Simulation summary

* ordered CdTe<sub>0.5</sub>S<sub>0.5</sub> (P-4m2, #115): PBE+D3(BJ) maximum zone-centre vibrational frequency of the computational cell 254.4 cm^-1, mixing energy relative to CdTe and CdS in the F-43m structure 34.78 meV per atom
* Au4In4SnSb3 (Amm2): MACE-MPA-0 (machine-learned potential) maximum zone-centre vibrational frequency of the computational cell 125.1 cm^-1, mixing energy relative to AuInSn and AuInSb in the Amm2 structure -4.586 meV per atom